Calculated properties

orthorhombic Ga2BAs2Sb in Imm2, orthorhombic; HSE06; volume per atom 21.1 Å3/atom
Ir8Co in I4/mmm; LDA+SOC; density of states N(E) averaged over approximately E_F ± 0.2 eV 1.024 states/eV per atom
rhombohedral InSc3S6 in R3, rhombohedral; LDA (remark: doubtful: it includes the strain energy of another functional's geometry); formation energy per atom -1.74 eV atom⁻¹
tetragonal RuCaBN in P4/nmm, tetragonal, (100) surface plane, 5.4-Å-thick slab; r2SCAN; average nearest-neighbour interatomic distance 1.839 angstrom; film thickness measured between the outermost atomic centers 3.499 angstrom; smallest interatomic separation 1.327 angstrom